We ran ωB97M-V//ωB97X-D3(BJ) on the gas-phase ligand exchange Pt(acac)2 + AlH3 → PtH(acac) + AlH2(acac) (acac: acetylacetonate) (remark: not checked against measurements; a far lower saddle may exist) and found that its activation enthalpy ΔH‡ at 298 K for the singlet pathway from isolated reactants is -25.2 kJ mol⁻¹.
When an O atom (bonded to 2 In and 2 Zn; 2.60 Å from the defect) at interstitial H (charge -1; as H on metal; nearest metals Ga at 1.6 Å, Zn at 2.4 Å, Zn at 2.4 Å, Zn at 2.8 Å and In at 3.0 Å) in a-InGaZnO4 at a low density of 5.24 g/cm³ is calculated with LAK on r2SCAN geometries (remark: such values missed their lab check; a learned potential made the glass; usually not the lowest form at this charge), the C_Q (e²qQ/h) of ¹⁷O is 1.52 MHz.
We ran rev-vdW-DF2 on the surface reaction SiHCl3_ads → SiCl3_ads + H_ads on tetragonal MoSi2(110) terminated by both Mo and Si atoms (remark: the saddle is mainly another motion than the bond's breaking) and found that its length of the breaking Si-H bond in the transition state is 2.70 Å, its ν‡ (magnitude of the imaginary frequency, fixed slab) is 24 1/cm, its q_ads(TS), net Bader charge is -0.95 e and its ZPE correction to the forward barrier is -0.02 eV.
When the appearance of Cl⁺ from gaseous MoCl2(OH) under electron impact (co-products: MoCl(OH) + 2 e⁻) is calculated with ωB97M-V//ωB97X-D3(BJ) (remark: not checked against measurements), the thermodynamic energy threshold E_thr at 0 K is 17.15 eV.
We ran HSE06 on r2SCAN geometries on an O atom (bonded to 3 In and 1 Zn; 2.57 Å from the defect) at an O vacancy holding one H (charge -1; as H on metal; the missing O was bonded to 4 In; nearest metals Ga at 1.7 Å, In at 1.7 Å, In at 1.8 Å, In at 3.2 Å and Zn at 3.6 Å) in amorphous In-Ga-Zn oxide (In:Ga:Zn = 4:1:1) (remark: such values missed their lab check; a learned potential made the glass; it may ionize in a larger cell; metals trap two of the electrons, and in HSE06 such forms are almost never as stable as charge +1) and found that its C_Q (e²qQ/h) of ¹⁷O is 1.59 MHz.
We ran harmonic transition-state theory on rev-vdW-DF2 on the reaction SiHCl* → SiCl* + H* on Si-terminated CoSi2(111) (remark: this method missed its lab check on barriers) and found that its log10(k_1/s⁻¹), forward step, T = 200 °C is 4.6, its log10(k_1/s⁻¹), forward step, T = 300 °C is 6.2, its log10(k_1/s⁻¹), forward step, T = 400 °C is 7.2 and its log10(k_rev/s⁻¹) at 300 °C, per site at unit coverages is 5.2.
We ran ωB97M-V//ωB97X-D3(BJ) on gas-phase Cu-atom loss from the Cu(NH2)⁺ cation to form NH2⁺ (remark: not checked against measurements) and found that its energy of dissociation at 0 K is 5.80 eV.
When LaPdSb2 [#129] (after r2SCAN structural relaxation) is calculated with r2SCAN+SOC (remark: without dispersion, so weakly bound layers or chains may lie too far apart), the a-axis ρ₀λ figure of merit in the constant-mean-free-path approximation is 14.6 ×10⁻¹⁶ Ω m², the ρ₀λ product along c (constant mean free path approximation) is 69.3 ×10⁻¹⁶ Ω m² and the resistivity × mean free path (constant MFP, based on direction-averaged conductivity) is 19.8 ×10⁻¹⁶ Ω m².
We ran scalar-relativistic LDA on a two-atom system of uncharged Ti and I in free space (classical trajectories on the repulsive branch of the lowest potential curve found, at the stated c.m. energy) (remark: not checked against measurements) and found that its σ_m at 100 eV is 4.76 Å², its σ_m at 300 eV is 2.90 Å², its σ_m at 1000 eV is 1.47 Å² and its σ_m at 3000 eV is 0.753 Å².
When a (130) slab of ZrSi2 (zirconium disilicide) [#63] (outer planes as cut: Si/Zr/Si/Si at depths of 0.0/0.2/0.3/1.2 Å, axes: 3.7 × 14.8 × 3.7 Å) is calculated with r2SCAN+rVV10//rev-vdW-DF2 (remark: not checked against measurements), the surface energy is 1.78 J/m^2.
We ran r2SCAN on r2SCAN+rVV10 geometries on a surface Ni atom (bonded to 6 Al and 4 Ni, and to 2 C of the adsorbate; 0.1 Å above the adsorbate-free surface's top heavy atom) beside intact adsorbed C2H4 on pristine NiAl(110) (1.08 nm⁻² coverage) and found that its Q_Bader of Ni (ground state) is -1.06 e and its q_Bader(Ni) with the core hole (hole charge included) is -0.42 e.
We ran DFT (r2SCAN) on a Cr-for-Zn substitution (Cr(Zn)) in ZnSe (zinc selenide) and found that its Bader charge of the Cr atom in charge state +2 is 1.28 e, its Bader charge of the Cr atom in charge state +1 is 1.25 e, its Bader charge of the Cr atom in charge state 0 is 1.11 e and its Bader charge of the Cr atom in charge state -1 is 0.81 e.
We ran ωB97X-D3(BJ) on gaseous MoBr(CO)4⁻ (singlet, anion of: bromotetracarbonylmolybdenum) and found that its r(Mo-Br) is 2.598 Å, its shortest center-to-ligand Mo-C distance is 1.921 Å, its longest Mo–C distance from the central atom to a ligand is 2.036 Å, its minimum Br-Mo-C angle is 93 degrees, its widest Br–Mo–C angle is 138 degrees and its smallest C–Mo–C bond angle is 85 degrees.
When the band of the Si-H stretch of SiH3 bonded to Si (one mode per cell) at the reacting site after the step Si2H6(g) → Si2H5* + H* (at an adatom and the nearest rest atom (bare Si and bare Si)) on clean Si(111)-2×2 with adatoms (1.5 nm² cell) is calculated with DFT-PBEsol (remark: the product may have lower forms), the bond length averaged over the stretching bonds is 1.503 Å.
We ran optB88-vdW//rev-vdW-DF2 on an adlayer of AlF on Mo(321) (1.11 nm² cell) (remark: not checked against measurements; lies above a mixture of thinner and denser layers in rev-vdW-DF2) and found that its ΔE_ads per adsorbate (mean, 3.6 nm^-2, negative = exothermic) is -3.04 eV, its ΔE_ads per adsorbate (mean, 7.2 nm^-2, negative = exothermic) is -2.96 eV, its ΔE_ads per adsorbate (mean, 9.0 nm^-2, negative = exothermic) is -3.00 eV and its ΔE_ads per adsorbate (mean, 11.7 nm^-2, negative = exothermic) is -2.92 eV.
We ran ωB97M-V//r2SCAN+rVV10 on the reaction HfCl2* + F* + HCl(g) → HfCl3* + HF(g) at a top Hf atom (originally bonded to 6 F) on (100) HfF4 surface (cell area 1.52 nm²) (remark: not checked against measurements; a state may be metastable) and found that its reaction energy of the ligand's uptake is 0.58 eV.
We ran DFT (r2SCAN) on a Si dangling bond (backed by two Ge and one O) with Sb in place of the Si near the interface of HfO2/SiO2 on Si0.75Ge0.25(001) strained to Si (in Si0.75Ge0.25, 0.4 Å from interface 4 (lower (001) face of Si0.75Ge0.25, against SiO2)) (remark: one site in one model; shallow levels aren't counted) and found that its stable charge state across the Si0.75Ge0.25 band gap is 0.00 e.
When the aqueous conversion of [Zn(NH3)(H2O)5]²⁺ (octahedral, singlet) to [Zn(NH3)(H2O)3]²⁺ (tetrahedral, singlet) (atom balance closed with H2O(liq)) is calculated with ωB97M-V/SMD//B3LYP-D4 with no outer waters (remark: not checked against measurements), the ΔG⦵ at 25 °C is 19.6 kJ mol⁻¹.
We ran RPBE//rev-vdW-DF2 on N(CH3)3 transfer from adsorbed Al(N(CH3)3) to the Co(0001) surface leaving a bare Al adatom and found that its activation energy (E_a) relative to the adsorbed reactant state is 1.02 eV.
When gaseous TiBr (name: titanium monobromide) is calculated with ωB97M-V//ωB97X-D3(BJ) (remark: not checked against measurements), the first adiabatic ionization energy is 6.90 eV, the EA (vertical) is 1.16 eV, the adiabatic electron affinity is 1.23 eV and the vertical detachment energy of the anion is 1.28 eV.
We ran r2SCAN + Boltzmann transport with a constant mean free path on anti-NiAs-type rhodium monoboride (after r2SCAN structural relaxation) (remark: this method missed its lab check; a component's sign depends on the scattering that is assumed; the bands' parts of the mean Hall coefficient nearly cancel, so unequal scattering could change even its sign) and found that its ordinary low-field Hall coefficient R_H for B ∥ a at 295 K (negative for electrons) is 1.44 ×10⁻¹⁰ m³/C, its normal Hall coefficient at 295 K in a weak magnetic field parallel to c (negative for n-type conduction) is 0.573 ×10⁻¹⁰ m³/C and its ordinary R_H at 295 K (low-field limit, directional average, negative if electron-like) is 1.15 ×10⁻¹⁰ m³/C.
We ran DFT-PBEsol on a Ti-for-Al substitution (Ti(Al)) in CuAl [#12] (Al 4i site having Cu as its 1NN at 2.50 Å, cell setting with β = 125°) (remark: not checked against measurements) and found that its defect formation energy relative to the lowest-energy Ti site at the Cu-rich limit where a native defect becomes spontaneous is 0.17 eV, its defect formation energy relative to the lowest-energy Ti site at the Al-rich limit where a native defect becomes spontaneous is 0.73 eV and its formation energy relative to the most stable Ti site, at the midpoint of the chemical potential range is 0.26 eV.
We ran PBE0-D3(BJ)//ωB97X-D3(BJ) on gaseous MoMeF2⁻ (quintet, anion of: difluoro(methyl)molybdenum) (remark: the singlet is spin-contaminated, so the true gap may differ much) and found that its electronic energy difference (singlet minus quintet) is 0.65 eV.
When the reaction Mo(CO)6 → Mo(CO)5* + CO at a full inhibitor layer of 1,3-dimethylimidazol-2-ylidene (bound by IMe → IMe*; 0.9 per nm²) on a-Al2O3 with an OH site density of 7.2 sites/nm² (10 Pa gas pressure, 1.11 nm² cell) is calculated with transition-state theory on r2SCAN+rVV10 (remark: not checked against measurements; one patch of a glass that a learned potential made; the slab has a lower form; with estimated vibrations), the Arrhenius activation energy E_a with the adsorbed state as initial state, T = 250 °C is 1.09 eV, the log10(ν / s⁻¹) of the reaction out of the adsorbed state at 250 °C is 12.6, the log k (base 10, k in s⁻¹) for the surface reaction from the adsorbed state at 250 °C is 2.1, the base-10 logarithm of the reverse rate coefficient in s⁻¹ at 250 °C is 6.5 and the lg of the reactive collision probability at the surface at 250 °C is -7.1.
We ran r2SCAN+rVV10 on wurtzite AlN with Mg on 25% of the cation sites and Ta on 12.5% of the cation sites ((0001) film at +1% biaxial strain, one quasi-random Al30Mg12Ta6N48 cell) and found that its effective coordination of Al atoms is 3.9, its average bond distance of Al to its bonded neighbors is 1.904 Å, its effective coordination of Ta atoms is 3.9, its average bond distance of Ta to its bonded neighbors is 1.952 Å, its effective coordination of Mg atoms is 3.9 and its average bond distance of Mg to its bonded neighbors is 2.052 Å.
We ran r2SCAN ΔSCF on a C-for-S substitution complexed with a vacancy on the W sublattice (C(S)–V(W)) in tungstenite (tungsten disulfide) [#194] (2H polytype, at the measured lattice, charge 0, atom: W with 5 S at 2.26 to 2.39 Å, 2.5 Å from the defect) (remark: such values missed their lab check, which had only other elements) and found that its E_B(W 4f) − E_B(W 4f, perfect crystal) is -0.42 eV, its W 4f BE shift due to initial-state effects, relative to the perfect lattice is -0.32 eV and its ΔE_B(W 4f) due to final-state effects (vs. the pristine host) is -0.10 eV.
We ran DFT (r2SCAN) on an O atom (bonded to 1 Ga and 2 Zn; 1.62 Å from the defect) at interstitial H (charge -1; as a hydroxyl; nearest metals Ga at 2.4 Å, Zn at 2.6 Å, Zn at 2.6 Å, In at 2.8 Å and Ga at 2.9 Å) in amorphous 2:2:1 indium-gallium-zinc oxide (remark: such values missed their lab check; a learned potential made the glass; it may ionize in a larger cell; metals trap two of the electrons, and in HSE06 such forms are almost never as stable as charge +1) and found that its C_Q (e²qQ/h) of ¹⁷O is -3.66 MHz and its asymmetry η_Q of the quadrupole coupling tensor is 0.50.
We ran DFT (r2SCAN) on an In atom (bonded to 5 O; to 6 O without the defect; 3.72 Å from the defect) at interstitial H (charge -1; as H on metal; nearest metals Ga at 1.6 Å, Ga at 2.9 Å, Ga at 3.1 Å, In at 3.2 Å and In at 3.2 Å) in amorphous 1:4:1 indium-gallium-zinc oxide (remark: not checked against measurements; a learned potential made the glass; usually not the lowest form at this charge; includes a lasting rearrangement of the glass; without the cell's charged background, about 0.2 eV higher per unit of positive charge; with the core hole its sign may differ) and found that its initial-state In 1s core-level binding energy shift relative to the In average in the defect-free film is 0.14 eV and its defect-induced initial-state shift in the In 1s binding energy of the same atom is 0.12 eV.
When the reaction HfCpCl3 → Hf(C5H5)Cl2* + Cl* (HfCpCl3 = trichloro(cyclopentadienyl)hafnium) at a full inhibitor layer of butanethiol (bound by BuSH → C4H9* + S* + ½ H2; 2.7 per nm²), less one molecule per cell, on clean W(110) surface (supercell area of 1.48 nm²) is calculated with r2SCAN+rVV10, the Bader atomic charge of the Hf atom taking part in the reaction, at the transition state is 1.87 e and the Bader atomic charge of the Cl atom taking part in the reaction, at the transition state is -0.66 e.
When the polar dissociation of an isolated SiH2FBr molecule to SiH2Br⁺ and F⁻ by electron impact is calculated with ωB97M-V//ωB97X-D3(BJ) (remark: not checked against measurements), the thermodynamic energy threshold E_thr at 0 K is 10.88 eV.
When GB diffusion of Si in fcc Cu, Σ9 (221)[1-10] symmetric tilt boundary is calculated with DFT (r2SCAN) (remark: this method missed its lab check), the Arrhenius activation energy for diffusion along [1-10], including any point-defect formation term is 1.13 eV, the Arrhenius activation energy for diffusion along [11-4], including any point-defect formation term is 1.39 eV, the activation energy in the easiest direction minus the bulk value is -0.68 eV and the lowest grain-boundary diffusion activation energy relative to bulk, including the segregation energy is -0.90 eV.
We ran HSE06-D3(BJ)//r2SCAN+rVV10 on the reaction O-SiHCl2* + H → O-SiHCl* + HCl (ligand's removal by a hydrogen atom; following O-H* + SiHCl3 → O-SiHCl2* + HCl; the grafted Si is bonded to one O of the surface) on α-cristobalite SiO2(101) surface with 4.9 single silanol groups/nm² (simulation cell of area 1.63 nm²) and found that its theoretical gap between the highest occupied and lowest unoccupied levels of the unreacted thin slab (surface states included) is 7.79 eV, its slab HOMO energy vs. vacuum before reaction is -9.00 eV, its lowest unoccupied orbital energy of the unreacted slab on the vacuum scale is -1.21 eV, its theoretical gap between the highest occupied and lowest unoccupied levels of the thin slab at the transition state (surface states included) is 2.53 eV, its theoretical band gap of the thin slab after the reaction step (surface states included, any gas-phase product removed) is 3.05 eV and its vacuum-aligned highest occupied eigenvalue of the slab in the final state without any gas-phase product is -6.19 eV.